Computed values

When Zr2Rb5F13 [C2/m, No. 12] is calculated with r²SCAN, the nearest neighbours (Zr–F) is 2.05 Å and the nearest neighbours (Rb–F) is 2.70 Å.

When NaI3O8 [P-4, No. 81] is calculated with r²SCAN, the bulk over shear modulus is 1.62, the longitudinal sound speed is 2.74 km/s, the transverse sound speed is 1.60 km/s, the mean sound speed is 1.77 km/s, the Debye temperature is 209 K and the minimum lattice thermal conductivity is 0.52 W/(m K).

When tetragonal Heusler CoRh2Sb is calculated with r²SCAN, the nearest neighbours (Rh–Co) is 2.70 Å and the nearest neighbours (Rh–Sb) is 2.70 Å.

When Co2Zr6N [P21/c, No. 14] is calculated with r²SCAN, the volume is 18.1 Å³ per atom.

When EuBa2Te3 [P-3m1, No. 164] is calculated with HSE06, the theoretical band gap is 1.51 eV.

We ran r²SCAN on Ti3Ga2Al [Cmmm] and found that its shear modulus is 80.3 GPa, its Young's modulus is 199 GPa, its Poisson ratio is 0.24, its density is 5.49 g/cm³, its hydrostatic bulk modulus is 126 GPa and its universal anisotropy index is 0.62.

We ran r²SCAN on MnErSi [Pnma, No. 62] and found that its volume is 18.5 Å³ per atom.

We ran r²SCAN on Pt2RhBa6 [Pnnm, No. 58] and found that its mean Bader basin volume (Ba) is 42.1 Å³, its mean Bader basin volume (Rh) is 44.3 Å³ and its mean Bader basin volume (Pt) is 46.3 Å³.

When Na2CuCrF7 [Pnma] is calculated with r2SCAN+U, the theoretical band gap is 2.27 eV.

We ran r2SCAN+rVV10 on Pb2NaICl4 [C2/m, No. 12] and found that its hole mass (at 11° from [101]) is 0.41 m_e, its hole mass (along b) is 1.2 m_e and its hole mass (at 16° from [10−1]) is 1.6 m_e.

We ran r²SCAN on Ag2Rh2La3Ge4 [Immm, No. 71] and found that its colour CIELAB (L*) is 72, its colour CIELAB (a*) is -1, its colour CIELAB (b*) is 3 and its colour CIELAB (C*) is 3.

When BeLi2Cl4 [I-42m, No. 121] is calculated with r²SCAN, the mean Bader basin volume (Li) is 3.7 Å³, the mean Bader basin volume (Be) is 1.8 Å³ and the mean Bader basin volume (Cl) is 35.1 Å³.

When Ni4Mn3Zr2 [C2/m, No. 12] is calculated with r²SCAN, the quadrupole coupling size (Ni) is 11.7 MHz and the highest NQR line (Ni) is 6.22 MHz.

When CuIr3La2As4 [P-4m2, No. 115] is calculated with r²SCAN, the wavelength (dip in reflectance) is 510 nm and the reflectance (dip in reflectance) is 35 %.

When SnPt3Sc4 [R-3m, No. 166] is calculated with r²SCAN, the mean Bader charge (Sc) is 1.61 e, the mean Bader charge (Pt) is -1.90 e and the mean Bader charge (Sn) is -0.73 e.

We ran r²SCAN on cesium zinc phosphate [Pnma, No. 62] and found that its mean Bader basin volume (Cs) is 36.2 Å³, its mean Bader basin volume (Zn) is 10.6 Å³, its mean Bader basin volume (P) is 2.8 Å³ and its mean Bader basin volume (O) is 16.8 Å³.